Calculated properties

With r2SCAN molecular dynamics, we obtain for the recoil ejection of H from the surface of Si(100)-(2×1), with one NH2 and one H on each dimer, and every NH2 on the same side of the row (kick along the outward normal to the H atom, which has 1 H-N bond to the surface and is outermost, 1.18 nm² cell at 0 K) (remark: this method missed its lab check on differences between elements' cohesive energies; from the kinematics of one elastic head-on hit from behind, so not a sputtering threshold) a minimum He ion energy to give the threshold recoil of 8.25 eV, a minimum Ne ion energy to give the threshold recoil of 29.3 eV, a minimum Ar ion energy to give the threshold recoil of 55.2 eV, a minimum Kr ion energy to give the threshold recoil of 113 eV, a minimum Xe ion energy to give the threshold recoil of 175 eV and a minimum electron energy to give the threshold recoil of 2.43 keV. Calculations on the recoil ejection of F from the surface of initially bare TiN(100), then modified (added F: 11.2 per nm²) (kick along the outward normal to the F atom, which has 1 F-Ti bond to the surface and is outermost, 0.71 nm² cell at 0 K) with r2SCAN molecular dynamics (remark: not checked against measurements; from the kinematics of one elastic head-on hit from behind, so not a sputtering threshold) yield a minimum He ion energy to give the threshold recoil of 10.9 eV, a minimum Ne ion energy to give the threshold recoil of 6.28 eV, a minimum Ar ion energy to give the threshold recoil of 7.18 eV, a minimum Kr ion energy to give the threshold recoil of 10.4 eV, a minimum Xe ion energy to give the threshold recoil of 14.2 eV and a minimum electron energy to give the threshold recoil of 51.7 keV.